Simulation summary

amorphous In-Ga-Zn oxide (In:Ga:Zn = 5:1:3), In atom (bonded to 6 O; 3.40 Å from the defect) at an O vacancy holding two H (charge 0; as two H on metals; the missing O was bonded to 2 In and 1 Zn; nearest metals In at 2.1 Å, In at 2.1 Å, Zn at 2.2 Å, In at 3.2 Å and Zn at 3.2 Å) by LAK on r2SCAN geometries (remark: such values missed their lab check, which had only other elements; a learned potential made the glass; the sign means little, as η is near 1) -> C_Q (e²qQ/h) of ¹¹⁵In -141 MHz
amorphous SiO$_{2}$ surface bearing 4.1 OH groups per nm², reaction O-[C4H12NSi]* + Ru(acac)3 → O-Ru(acac)2* + [C4H12NSi]acac (Ru(acac)3 = tris(acetylacetonato)ruthenium) at a full inhibitor layer of bis(dimethylamino)dimethylsilane (bound by SiMe2(NMe2)2 + H* → SiC4H12N* + C2H7N; 2.1 per nm²), 1.45 nm² supercell by HSE06-D3(BJ)//r2SCAN+rVV10 (remark: not checked against measurements; one patch of a glass that a learned potential made; the slab has a lower form) -> ΔE$_{rxn}$ (separated reactants → adsorbed products) 2.24 eV, reaction energy from the separated reactants to the separated products 2.26 eV
monolayer WS2 on a polar monolayer of CuInP2S6, 2×2 on 1×1 cells, the polar layer strained to fit, the polar layer's dipole towards WS2, which lies on its side with the Cu by optB86b-vdW (remark: not checked against measurements) -> valence band maximum with respect to the top-surface vacuum level -5.892 eV, E$_{C}$ − E$_{vac}$,top -4.779 eV
a-InGaZnO$_{4}$ at a low density of 5.53 g/cm³, Ga atom (with a share of the trapped electrons; neighbours O at 1.87, 1.87 and 1.93 Å; nearest metal In at 2.59 Å; 1.82 Å from the defect) at an O vacancy (charge 0; the missing O was bonded to 3 In and 1 Ga; nearest metals In at 1.5 Å, Ga at 1.8 Å, In at 2.6 Å, In at 2.7 Å and Ga at 3.2 Å) by LAK ΔSCF on r2SCAN geometries (remark: not checked against measurements; a learned potential made the glass; includes a lasting rearrangement of the glass) -> Ga 2p chemical shift in binding energy, referenced to the average of all Ga sites in the defect-free film -0.33 eV
CH$_{3}$CH$_{2}$CH$_{2}$ adsorbed on the Si-terminated Mo$_{3}$Si(110) surface by rev-vdW-DF2 -> minimum adsorbate–surface C–Si distance 1.93 angstrom, length of the longest C-C bond within the adsorbed species 1.53 angstrom
the gas-phase dissociative electron attachment e⁻ + CFClBrI → CFClBr⁻ + I by B2GP-PLYP-D3(BJ)//ωB97X-D3(BJ) (remark: not checked against measurements) -> thermodynamic energy threshold E$_{thr}$ at 0 K -0.29 eV
monoclinic ZrO2 in P21/c, Te on O's site, on the O site with 3 Zr neighbours at a mean 2.09 Å, net spin 0 μB at charge 0 and 1 μB at charge -1 by HSE (remark: the host also self-traps holes; such values missed their lab check) -> photoluminescence linewidth at 0 K for recombination of a valence-band hole with the defect in charge state -1 0.51 eV
the gas-phase dissociative electron attachment e⁻ + SiHBr3 → SiHBr2⁻ + Br by ωB97M-V//ωB97X-D3(BJ) (remark: not checked against measurements) -> thermodynamic energy threshold E$_{thr}$ at 0 K 1.22 eV
bare β-Si3N4(0001), surface Si atom (bonded to 3 N, and to C of the adsorbate; 0.3 Å below the adsorbate-free surface's top heavy atom; one of 2 alike) beside intact adsorbed aniline, coverage 0.67 per nm² by r2SCAN+rVV10 (remark: the surface is metastable, as it has a lower form) -> distance from Si to its nearest bonded N neighbour 1.70 angstrom, longest Si–N bond 1.77 angstrom, surface–adsorbate Si–C bond length 1.84 angstrom
1,2,4-triazole adsorbed on bare Mo(110), molecularly adsorbed at 0.89 per nm² by r2SCAN+rVV10 -> E$_{def}$,surf 0.24 eV, adsorbate strain energy (distortion/interaction analysis) 2.26 eV, adsorbate-surface interaction energy E$_{int}$ at the adsorbed geometry -4.89 eV, E$_{c}$^nl contribution to E$_{ads}$ -0.51 eV
step from Ti(CH$_{3}$)Cl$_{3}$* + H* to TiCl$_{3}$* + CH$_{4}$* on the C49-TiSi$_{2}$(021) slab terminated by silicon (axes chosen so that b > c > a) by harmonic transition-state theory on r2SCAN+rVV10//rev-vdW-DF2 (remark: the same calculation in rev-vdW-DF2 missed its lab check on barriers; the surface itself rearranges; DFT didn't follow the whole path) -> log10 of the reverse rate constant in s⁻¹ at 300 °C, per site at unit coverages -3.6
scission of the bond to F in gaseous CF$_{3}$CF=CHF yielding CF$_{3}$CCHF, parent molecule: (Z)-1,2,3,3,3-pentafluoropropene by PBE0-D3(BJ)//ωB97X-D3(BJ) (remark: not checked against measurements) -> D_0 5.12 eV
the gas-phase dissociation CuH(hfac)⁻ → Cu(hfac)⁻ + H, hfac: hexafluoroacetylacetonato by ωB97M-V//ωB97X-D3(BJ) (remark: not checked against measurements; the double hybrid and the other functionals disagree) -> dissociation energy at 0 K 3.14 eV
reaction P2* → 2 P* on Ni-terminated δ-Ni2Si(100) (axes b < a < c) by harmonic transition-state theory on optB88-vdW//rev-vdW-DF2 (remark: the same calculation in rev-vdW-DF2 missed its lab check on barriers; the surface itself rearranges; the saddle has no imaginary mode on a rigid slab; the barrier may be too low, as DFT didn't follow the whole path) -> log10 of the reverse rate constant in s⁻¹ at 300 °C, per site at unit coverages 5.5
Cu replacing Si at a (110) twin boundary in NiSi (MnP-type), 2.94 solute atoms/nm² by r2SCAN + Landauer transport (remark: this method missed its lab check on pure metals' clean boundaries; may not be converged) -> solute-induced increase in specific grain boundary resistance 0.36 fΩ m², resistance–area product (RA) 1.53 fΩ m², average electron reflection coefficient 48.1 %, G/A (Landauer) 0.3141 ×10¹⁵ S/m²
an isolated pair of neutral Cr and Rb atoms, lowest electronic state found, classical scattering by the repulsive part of the potential, by centre-of-mass energy by scalar-relativistic PBE0 (remark: not checked against measurements) -> MTCS at 100 eV 4.03 Å², MTCS at 300 eV 2.45 Å², MTCS at 1000 eV 1.30 Å², MTCS at 3000 eV 0.638 Å²
electron-impact fragmentation of SiCl$_{3}$I gas into the cation SiCl$_{3}$⁺ and the atomic anion I⁻ by B2GP-PLYP-D3(BJ)//ωB97X-D3(BJ) (remark: not checked against measurements) -> thermodynamic energy threshold E$_{thr}$ at 0 K 7.99 eV
antipolar orthorhombic (Pbca) HfO$_{2}$ co-doped with 12.5 cat.% Al and 12.5 cat.% Ta, σ = 0, single SQS configuration, Hf$_{24}$Al$_{4}$Ta$_{4}$O$_{64}$ by r²SCAN (remark: not checked against measurements) -> shortest pseudocubic lattice parameter 4.945 angstrom, b$_{pc}$ (a$_{pc}$ ≤ b$_{pc}$ ≤ c$_{pc}$) 5.020 angstrom, maximum pseudocubic lattice parameter 5.169 angstrom
enol-Hacac adsorbed on clean InP(110), molecularly adsorbed at 0.68 per nm² by HSE06-D3//r2SCAN+rVV10 (remark: the same calculation in r2SCAN+rVV10 missed its lab check) -> electronic adsorption energy ΔE$_{ads}$, exothermic negative -1.16 eV
the gas-phase dissociation MoOS → MoO + S by PBE0-D3(BJ)//ωB97X-D3(BJ) (remark: not checked against measurements) -> D_0 4.68 eV
(0001)-oriented wurtzite ZnO between short-circuited tantalum-terminated TaN(111) electrodes, thickness 8 cation planes, NaCl-type TaN strained to the film, monodomain by PBEsol on r2SCAN+rVV10 geometries (remark: not checked against measurements; an interface reacted; sensitive to the k-mesh; carriers spilled into the film in r2SCAN+rVV10, so barriers and fields reflect a pinned band edge, not the interface) -> out-of-plane electric field E$_{film}$ (negative if opposed to the polarization P) -0.1 MV/cm
5-atom Co cluster on clean beta-phase Mo$_{2}$N(001), lowest-lying isomer found, unreacted with the support by GGA-PBEsol (remark: the same calculation in r2SCAN+rVV10 missed its lab check; rests on an intact structure that is metastable against reacting with the surface) -> E$_{b}$/n relative to isolated adatoms (positive = attractive) 0.20 eV, adatom detachment energy (one atom, final state an isolated adatom) -0.02 eV, energy per metal atom referenced to the bulk phase of the metal 0.91 eV, binding energy per atom relative to free atoms (positive = bound) 4.91 eV, energy to split into supported clusters of 3 and 2 atoms 0.28 eV
dissociative ionization of gaseous Rh(C$_{2}$H$_{4}$)$_{2}$ to Rh(C$_{2}$H$_{4}$)⁺ + C$_{2}$H$_{4}$ + 2e⁻ by electron impact by PBE0-D3(BJ)//ωB97X-D3(BJ) (remark: not checked against measurements) -> thermodynamic energy threshold E$_{thr}$ at 0 K 8.61 eV
Ru(0001), with a full layer of H in fcc hollows, band of the in-plane vibration of H bonded to three Ru (the lower in wavenumber of 2 such; 26 modes per cell), cell area 1.0 nm² by rev-vdW-DF2 (remark: not checked against measurements) -> out-of-plane IR intensity per cell 0.2 km/mol
Ge_W in free-standing monolayer 2H-WS$_{2}$ by r2SCAN+rVV10 (remark: not checked against measurements) -> formation energy when neutral (from diamond-structure Ge and bcc W) 5.38 eV
rutile TiO$_{2}$, (111) epilayer with +2% biaxial strain, sp. gr. C2 by r2SCAN+rVV10 (remark: not checked against measurements; functionals give different space groups) -> theoretical band gap 2.25 eV
Zr–N bond-breaking reaction of ZrF$_{3}$-NHZr(OH)$_{3}$ (a cluster representing an oxidized zirconium nitride surface) with F⁻ in water, explicit solvation by 3 further H2O, 1 mol dm⁻³ etchant, mechanism in which the metal first coordinates the new ligand by ωB97M-V/SMD//B3LYP-D4 (remark: this method missed its lab check; includes the metal's uptake of water; the metal may hold too few waters; forms with a further bridge, which can be much lower, were left out) -> electronic energy of the entrance-channel complex relative to the separated-reactant asymptote -246.1 kJ/mol, ΔE$_{elec}$ of TS1 (Zr-F formation) vs. separated reactants -223.2 kJ/mol, E$_{el}$(intermediate) − E$_{el}$(separated reactants) with the bond intact and a new non-H2O ligand on the metal -294.0 kJ/mol, electronic energy ΔE of the second TS (rupture of the Zr–N bond) measured from the separated reactants -221.4 kJ/mol, product complex (PC) electronic energy relative to infinitely separated reactants -316.0 kJ/mol
wurtzite AlN with Hf on 8.33% of the cation sites and C on 8.33% of the anion sites, stress-free, one quasi-random Al44Hf4C4N44 cell, lowest unconstrained path found for polarization reversal in 48 formula units by r2SCAN+rVV10 (remark: not checked against measurements) -> activation barrier for ferroelectric switching 86.6 meV per formula unit
amorphous Ta$_{2}$O$_{5}$ surface bearing 4.7 OH groups per nm², reaction [C6H6N]* + MoO2Cl2 → Cl* + [C6H6N]MoO2Cl at a full inhibitor layer of aniline (bound by aniline + OH* → C6H6N* + H2O; 3.9 per nm²), less one molecule per cell,, 1.27 nm² supercell by optB88-vdW//r2SCAN+rVV10 (remark: not checked against measurements; in the adsorbed product the ligand only bridges to the surface; one patch of a glass that a learned potential made; the slab has a lower form) -> ΔE$_{rxn}$ (separated reactants → adsorbed products) -0.56 eV
the gas-phase dissociative electron attachment e⁻ + CH2FCN → CH2F⁻ + CN, parent molecule: fluoroacetonitrile by CCSD(T)//ωB97X-D3(BJ) (remark: not checked against measurements) -> thermodynamic energy threshold E$_{thr}$ at 0 K 4.73 eV
Gd_Hf at the head-to-tail 90° (011) DW in o-HfO$_{2}$ (Pca21), twin operation (a,c,b) swapping the b and c axes, q = -1, defect position (0.5, 0.5, 0) in the non-polar parent cell, wall area per defect 74 Å² by HSE06 on r2SCAN+rVV10 geometries (remark: not checked against measurements; the two domains differ here, though by symmetry they shouldn't; the periodic cell distorts the wall's potential step; uncorrected for its images' field, which can attract the wall) -> magnitude of the defect energy difference between the two domains 0.035 eV
aqueous [Mn(NH3)2(H2O)4]³⁺, octahedral, quintet by B3LYP-D4/C-PCM with no outer waters -> d(Mn–NH3) 2.014 angstrom, min. Mn–water bond length 2.000 angstrom, greatest manganese–oxygen bond length to an aqua ligand 2.195 angstrom